DFT results

At the HSE06+D3(BJ) level, Sb4Te3 (space group R-3m) (at 1.5 GPa) shows a volume of 29.0 Å³ per atom.
According to PBEsol, BaIr2BP (space group I4mm) has a volume of 18.2 Å³ per atom.
At the r2SCAN level, IrPtSi (space group F-43m) shows a lattice constant a of 5.643 Å, a density of 15.35 g/cm³ and a mean distance to the nearest neighbour of 2.444 Å.
According to MACE-MPA-0 (machine-learned potential), TaVGa (space group Imma) (+1% equibiaxial strain in (100)) has a volume of 15.5 Å³ per atom.
At the HISS level, Cs3F2I (space group P-3m1) shows a calculated band gap of 4.67 eV.
At the HSE06 level, ordered BaHf0.5Zr0.5O3 (space group Fm-3m) (at 10 GPa) shows a volume of 13.8 Å³ per atom.
According to optB88-vdW, ordered W0.5Mo0.5Si1.75Ge0.25 (space group I4mm) has a density of states within about 0.4 eV of the Fermi level of 0.156 states/eV per atom.
According to PBEsol, LaScSe2 (space group R-3m) has a resistivity from phonons at 300 K (in the basal plane) of 25.28 μΩ cm, a resistivity from phonons at 300 K (along c) of 22.35 μΩ cm, an electron-phonon coupling constant λ of 0.441 and an electrons' mean free path at 300 K of 5.627 nm.
At the HSE06 level, Ba4RhAsBrCl (space group P2/m) (ε_[010] = +1%, uniaxial) shows a calculated band gap of 1.21 eV.
At the HSEsol level, RbNaCdF6 (space group P312) (under +1.5% shear between [11-20] and [0001]) (remark: doubtful: the cells may differ in a second way, such as a distortion that only some of them made, so their differences needn't come from the stated change) shows an energy relative to the unstrained cell of -17.94 meV/atom and a shear stress of 0.035 GPa.
According to r2SCAN, Al2AsBi (space group I-42d) (lattice parameters set to Ga2AsBi values) has a calculated band gap of 1.18 eV.
According to r2SCAN, MgY2Ag (space group Fm-3m) has a lattice constant a of 7.425 Å, a density of 5.029 g/cm³ and a mean distance to the nearest neighbour of 3.215 Å.